DFT results

* initially clean Al(100) with 0.8 F atoms added per nm², recoil ejection of AlF from the surface, AlF kicked as a unit along the outward surface normal, shared ligands included, bound by 8 Al-Al and 1 F-Al bonds, Al 1.16 Å below the topmost atom, 1.27 nm² supercell, T = 0 K, one 3.124 eV recoil trajectory: r2SCAN molecular dynamics magnetic moment within the AlF's atomic spheres (at 161.05 fs) 0.00 μB